{"formula": "Ti3V3MoMn", "sg": "R-3", "xc": "MACE-MPA-0 (machine-learned potential)", "isotropic shear modulus μ (Hill approximation) [GPa]": 27.43, "Young's modulus E in the Hill approximation [GPa]": 75.46, "C11 [GPa]": 137.0, "C12 [GPa]": 90.06, "C13 [GPa]": 80.15, "C33 [GPa]": 136.6}
{"formula": "TiNBr", "sg": "R-3m", "xc": "r2SCAN+D3(BJ)", "isotropic shear modulus μ (Hill approximation) [GPa]": 25.99, "Young's modulus E in the Hill approximation [GPa]": 67.69, "C11 [GPa]": 176.4, "C12 [GPa]": 73.57, "C13 [GPa]": 17.35}
{"formula": "tantalum monophosphide (TaP)", "sg": "P-6m2, no. 187", "xc": "PET-OMat-S (machine-learned potential)", "isotropic shear modulus μ (Hill approximation) [GPa]": 126.6, "Young's modulus E in the Hill approximation [GPa]": 313.0, "relative energy E_rel (reference: I41md structure) [meV per atom]": 3.73, "ν_VRH": 0.236, "longitudinal wave velocity of the polycrystalline aggregate [km/s]": 5.760, "S-wave velocity of the polycrystalline material [km/s]": 3.387}
{"formula": "Au3 Cu1 S2", "sg": "I4₁/amd, no. 141", "xc": "PET-MAD-S 1.6 (machine-learned potential)", "isotropic shear modulus μ (Hill approximation) [GPa]": 10.99, "Young's modulus E in the Hill approximation [GPa]": 30.92, "ν_VRH": 0.406, "longitudinal wave velocity of the polycrystalline aggregate [km/s]": 2.659, "S-wave velocity of the polycrystalline material [km/s]": 1.056, "θ_D from the mean sound velocity [K]": 130.8}
{"formula": "caesium lead iodide (CsPbI₃)", "sg": "Cmcm, no. 63", "xc": "DFT (r2SCAN)", "isotropic shear modulus μ (Hill approximation) [GPa]": 6.47, "Young's modulus E in the Hill approximation [GPa]": 16.93, "relative energy E_rel (reference: Pnma structure) [meV per atom]": 12.84, "ν_VRH": 0.308, "longitudinal wave velocity of the polycrystalline aggregate [km/s]": 2.142}
{"formula": "Ag2 Ca3 N2 Rh2 Sr1", "sg": "Fmmm, no. 69", "xc": "SevenNet-0 (machine-learned potential)", "isotropic shear modulus μ (Hill approximation) [GPa]": 21.34, "Young's modulus E in the Hill approximation [GPa]": 56.49, "ν_VRH": 0.323, "longitudinal wave velocity of the polycrystalline aggregate [km/s]": 3.998, "S-wave velocity of the polycrystalline material [km/s]": 2.043, "θ_D from the mean sound velocity [K]": 245.6}
{"formula": "Cr1 Hf1 N3 V1", "sg": "P3m1, no. 156", "xc": "SevenNet-0 (machine-learned potential)", "isotropic shear modulus μ (Hill approximation) [GPa]": 34.42, "Young's modulus E in the Hill approximation [GPa]": 98.70, "C11 [GPa]": 429.2, "C12 [GPa]": 323.4, "C13 [GPa]": 183.0, "C33 [GPa]": 230.9}
{"formula": "Fe4 Mn1 Ni1 Pd4", "sg": "P4mm, no. 99", "xc": "PET-OMat-S (machine-learned potential)", "isotropic shear modulus μ (Hill approximation) [GPa]": 71.77, "Young's modulus E in the Hill approximation [GPa]": 184.8, "C11 [GPa]": 258.9, "C12 [GPa]": 44.54, "C13 [GPa]": 120.1, "C33 [GPa]": 223.0}
{"formula": "Co1 Ga1 Ru1 Zr1", "sg": "F-43m, no. 216", "xc": "MACE-MPA-0 (machine-learned potential)", "isotropic shear modulus μ (Hill approximation) [GPa]": 85.28, "Young's modulus E in the Hill approximation [GPa]": 222.0, "C11 [GPa]": 278.4, "C12 [GPa]": 140.9, "C44 [GPa]": 98.51, "ν_VRH": 0.302}
{"formula": "Co2 Ni2 Ru1 Si10", "sg": "R3m, no. 160", "xc": "MACE-MPA-0 (machine-learned potential)", "isotropic shear modulus μ (Hill approximation) [GPa]": 44.24, "Young's modulus E in the Hill approximation [GPa]": 122.2, "C11 [GPa]": 232.1, "C12 [GPa]": 137.8, "C13 [GPa]": 134.9, "C33 [GPa]": 262.5}
{"formula": "Fe1 Pb2 Rh4 Zn1", "sg": "P4/mmm, no. 123", "xc": "MACE-MPA-0 (machine-learned potential)", "isotropic shear modulus μ (Hill approximation) [GPa]": 34.17, "Young's modulus E in the Hill approximation [GPa]": 95.30, "C11 [GPa]": 196.3, "C12 [GPa]": 104.8, "C13 [GPa]": 146.7, "C33 [GPa]": 168.2}
{"formula": "PtSiS", "sg": "Pca21", "xc": "MACE-MPA-0 (machine-learned potential)", "isotropic shear modulus μ (Hill approximation) [GPa]": 65.40, "Young's modulus E in the Hill approximation [GPa]": 170.9, "ν_VRH": 0.307, "longitudinal wave velocity of the polycrystalline aggregate [km/s]": 5.264, "S-wave velocity of the polycrystalline material [km/s]": 2.780, "θ_D from the mean sound velocity [K]": 362.0}
{"formula": "Gd2 Pt5 Si2", "sg": "P4/mmm, no. 123", "xc": "SevenNet-0 (machine-learned potential)", "isotropic shear modulus μ (Hill approximation) [GPa]": 37.71, "Young's modulus E in the Hill approximation [GPa]": 105.0, "C11 [GPa]": 197.9, "C12 [GPa]": 128.6, "C13 [GPa]": 146.4, "C33 [GPa]": 233.6}
{"formula": "Al1 Ga1 N7 Sc5", "sg": "R3m, no. 160", "xc": "PET-OMat-S (machine-learned potential)", "isotropic shear modulus μ (Hill approximation) [GPa]": 130.1, "Young's modulus E in the Hill approximation [GPa]": 319.5, "C11 [GPa]": 392.6, "C12 [GPa]": 112.5, "C13 [GPa]": 80.17, "C33 [GPa]": 431.3}
{"formula": "Fe7Pd", "sg": "I4/mmm", "xc": "SevenNet-0 (machine-learned potential)", "isotropic shear modulus μ (Hill approximation) [GPa]": 35.10, "Young's modulus E in the Hill approximation [GPa]": 98.22, "C11 [GPa]": 227.0, "C12 [GPa]": 116.7, "C13 [GPa]": 150.2, "C33 [GPa]": 177.1}
{"formula": "Ir3 Pd1 Sc4", "sg": "Cmmm, no. 65", "xc": "PET-OMat-S (machine-learned potential)", "isotropic shear modulus μ (Hill approximation) [GPa]": 56.52, "Young's modulus E in the Hill approximation [GPa]": 149.8, "ν_VRH": 0.325, "longitudinal wave velocity of the polycrystalline aggregate [km/s]": 4.571, "S-wave velocity of the polycrystalline material [km/s]": 2.328, "θ_D from the mean sound velocity [K]": 301.0}
{"formula": "Pb3Sn2ZnS6", "sg": "C2/m", "xc": "PET-OMAD-S (machine-learned potential)", "isotropic shear modulus μ (Hill approximation) [GPa]": 22.56, "Young's modulus E in the Hill approximation [GPa]": 58.46, "ν_VRH": 0.295, "longitudinal wave velocity of the polycrystalline aggregate [km/s]": 3.434, "S-wave velocity of the polycrystalline material [km/s]": 1.850, "θ_D from the mean sound velocity [K]": 214.8}
{"formula": "Ga1 Hg5 Mn2", "sg": "Pbam, no. 55", "xc": "PET-OMat-S (machine-learned potential)", "remark": "not the ground state", "isotropic shear modulus μ (Hill approximation) [GPa]": 10.73, "Young's modulus E in the Hill approximation [GPa]": 29.19, "ν_VRH": 0.360, "longitudinal wave velocity of the polycrystalline aggregate [km/s]": 2.088, "S-wave velocity of the polycrystalline material [km/s]": 0.975, "θ_D from the mean sound velocity [K]": 117.1}
{"formula": "Cu5 Ta1", "sg": "P4/mmm, no. 123", "xc": "ADP (force field)", "isotropic shear modulus μ (Hill approximation) [GPa]": 85.89, "Young's modulus E in the Hill approximation [GPa]": 223.6, "C11 [GPa]": 222.6, "C12 [GPa]": 105.8, "C13 [GPa]": 198.9, "C33 [GPa]": 498.0}
{"formula": "Ga4Se3S2", "sg": "C2/m", "xc": "PET-OMat-S (machine-learned potential)", "isotropic shear modulus μ (Hill approximation) [GPa]": 17.06, "Young's modulus E in the Hill approximation [GPa]": 42.23, "ν_VRH": 0.238, "longitudinal wave velocity of the polycrystalline aggregate [km/s]": 3.147, "S-wave velocity of the polycrystalline material [km/s]": 1.846, "θ_D from the mean sound velocity [K]": 219.6}
{"formula": "F5 Mn1 Tl2", "sg": "P4/mmm, no. 123", "xc": "PET-OMat-S (machine-learned potential)", "isotropic shear modulus μ (Hill approximation) [GPa]": 8.58, "Young's modulus E in the Hill approximation [GPa]": 22.92, "C11 [GPa]": 36.99, "C12 [GPa]": 6.40, "C13 [GPa]": 15.76, "C33 [GPa]": 76.11}
{"formula": "Co4 Ga3 V1", "sg": "I4/mmm, no. 139", "xc": "PET-OMat-S (machine-learned potential)", "isotropic shear modulus μ (Hill approximation) [GPa]": 65.62, "Young's modulus E in the Hill approximation [GPa]": 174.6, "C11 [GPa]": 292.0, "C12 [GPa]": 77.57, "C13 [GPa]": 148.5, "C33 [GPa]": 212.7}
{"formula": "LiMgPt3Si", "sg": "R3m", "xc": "PET-OMAD-S (machine-learned potential)", "isotropic shear modulus μ (Hill approximation) [GPa]": 69.13, "Young's modulus E in the Hill approximation [GPa]": 180.0, "C11 [GPa]": 272.7, "C12 [GPa]": 99.16, "C13 [GPa]": 91.50, "C33 [GPa]": 252.8}
{"formula": "Al1 Sr2 Zn7", "sg": "P-4m2, no. 115", "xc": "SevenNet-0 (machine-learned potential)", "isotropic shear modulus μ (Hill approximation) [GPa]": 11.74, "Young's modulus E in the Hill approximation [GPa]": 32.48, "C11 [GPa]": 58.65, "C12 [GPa]": 31.68, "C13 [GPa]": 44.40, "C33 [GPa]": 69.84}